Simulation summary

monoclinic Pt6PdNi8 (space group No. 12), Va(Ni)^× (site 1 of 3), 30 atoms per supercell by HSE06 (remark: doubtful: the cells may be in different spin or electronic states, so their differences needn't come from the stated change) -> average DOS within approximately ±0.4 eV of the Fermi level 0.384 states/eV per atom, spin polarisation of the electronic states near the Fermi level -34.50 %, net spin magnetic moment per cell 21.56 Bohr magnetons, maximum local spin moment 1.347 Bohr magnetons
cubic TiCu2Al (space group No. 225), Cr(Ti), 1-in-8 replacement by r2SCAN -> length of lattice vector a 5.977 Å, average distance from the dopant site to its 8 nearest neighbors 2.609 Å, relative change in volume per atom -0.161 %
rhombohedral Y3ScO6 (space group No. 148), Ir(Sc) (site 1 of 2), 1-in-4 replacement by evGW@r²SCAN -> calculated largest Eg near the Fermi energy 4.743 eV, calculated energy gap between occupied and unoccupied states 4.743 eV
orthorhombic Ti2TaAlIr4Co8 (space group No. 42) by GAM (remark: doubtful: it includes the strain energy of another functional's geometry) -> enthalpy of mixing ΔH_mix from the Pmm2 end members TiTaIr2Co4 and TiAlIr2Co4 4.112 meV/atom
hexagonal LaRuIn(10-10) surface (space group No. 189), t_film = 19.3 Å by r2SCAN -> work function Φ 2.6 eV
RhSn2, slab model of the (101) surface, roughly 11 angstroms thick by PBEsol -> calculated energy band gap 0.0 eV
LaNiGeN (space group P4/nmm), (100) surface, 5.7 Å film by MACE-MPA-0 (machine-learned potential) -> surface energy per unit area 1.2 J m⁻²
monoclinic Ca2ScOsO6 (space group No. 14) by HISS (remark: not the ground state) -> calculated energy band gap 2.8 eV
alpha-PbO2-type SnO2 (space group Pbcn), (110) surface, 7.3 Å film by HSE06 -> E_vac − E_CBM 5.3 eV [experiment: SnO2 (P42/mnm): electron affinity = 4.8 eV]
tetragonal CsCdCl2Br (space group No. 123), S(Cl), 1-in-12 replacement by HISS -> calculated energy gap between occupied and unoccupied states 2.681 eV, net spin magnetic moment per cell 1 Bohr magnetons, maximum local spin moment 0.727 Bohr magnetons
Sc2SbTe (space group P4/mmm), (110) surface, 8.7 Å film by r2SCAN (remark: doubtful) -> average DOS within approximately ±0.2 eV of the Fermi level 0.460 states/eV per atom
monoclinic HgGa2Se2(010) surface (space group No. 12), t_film = 5.6 Å by HSE06 -> E_vac − E_CBM 4.1 eV